DFT results

α-quartz SiO2 (#154), Zr_Si–S_O pair, charge +3, spin 1/2, about C1 symmetry, nucleus: O with 2 Si at 1.59 to 1.64 Å, 3.88 Å from the atom with the most spin
functional: r²SCAN on HSE06 geometries
¹⁷O quadrupole coupling constant: -5.44 MHz
Voronoi atomic spin population ρ: 0.004 electrons

a-In–Ga–Zn–O with cation ratio In:Ga:Zn = 1:1:4, O atom (bonded to 1 In and 3 Zn; 3.69 Å from the defect) at interstitial H (charge -1; as a hydroxyl; nearest metals Zn at 2.3 Å, Zn at 2.7 Å, Zn at 2.7 Å, Ga at 2.8 Å and In at 2.8 Å)
functional: DFT (r2SCAN)
remark: such values missed their lab check; a learned potential made the glass; metals trap two of the electrons, and in HSE06 such forms are almost never as stable as charge +1; includes a lasting rearrangement of the glass
¹⁷O quadrupolar coupling constant C_Q: -2.12 MHz
EFG tensor asymmetry: 0.55